First-principles data

AlGa3BP5 [R3m], -2.25% [11-20] uniaxial strain, lateral dimensions fixed
functional: HSE
calculated E_gap: 1.53 eV

intermetallic ZrVRu2 [P4/mmm], fixed ZrTaRu2 cell
functional: GGA-PBEsol
remark: doubtful
net spin moment: 0.11 μB per atom

AuCuC8N6 [Cm]
functional: r2SCAN+D3(BJ)
remark: doubtful: it relaxed to a cell whose proportions differ from the given one's by over 8%
volume: 14.3 A^3/atom

hafnium silicide (Hf3Si2) [P4/mbm], under biaxial strain of -1% in the (110) plane
functional: r²SCAN
volume: 17.7 A^3/atom

Mg2STe [Pmn21], at 1.5 GPa
functional: HSE
calculated E_gap: 2.83 eV

Au2SiSe3 [Imm2]
functional: r²SCAN
remark: without LO-TO splitting
highest-frequency Γ mode without LO–TO splitting: 424 1/cm

intermetallic LaZr2Ga2 [I4/mmm]
functional: HSE
mean density of states in a window of roughly ±0.2 eV centred on EF: 0.960 states/eV per atom

calcium palladium oxide (CaPdO3) [P6_322]
functional: DFT-LDA
remark: doubtful
hole effective mass (harmonic mean over directions): 2.795 m0

intermetallic Zr4CdGa [I422], +2% [110] uniaxial strain, lateral dimensions fixed
functional: HSEsol+SOC
calculated E_gap: 0.00 eV

pyrochlore calcium pyrotantalate, at 5 gigapascals
functional: r2SCANh
calculated smallest direct gap: 3.581 eV

TaOCl2Br [C2/m]
functional: rVV10
remark: without LO-TO splitting
highest-frequency Γ mode without LO–TO splitting: 463 1/cm

gamma-Nb4N3 [I4/mmm]
functional: GGA-PBEsol
mean density of states in a window of roughly ±0.2 eV centred on EF: 0.398 states/eV per atom

SnTa4C2P [P-6m2]
functional: MACE-MPA-0 (machine-learned potential)
elastic stiffness constant C44: 116.8 GPa
polycrystalline Poisson's ratio ν (Hill average): 0.282
longitudinal wave speed cL in a polycrystal: 5.372 km/s
speed of sound (shear waves, polycrystal): 2.960 km/s
θD from elastic constants: 402.4 K

NaLaTe2 [R3m]
functional: WC
remark: doubtful: it includes the strain energy of another functional's geometry
E_form: -1.34 eV atom⁻¹

niobium iridium silicide (NbIrSi) [F-43m], fixed NbIrGe cell
functional: PET-MAD-S 1.6 (machine-learned potential)
remark: without LO-TO splitting
highest-frequency Γ mode without LO–TO splitting: 276 1/cm

scandium aluminum nitride (ScAlN2) [C2/m]
functional: HSE
E_form: -1.61 eV atom⁻¹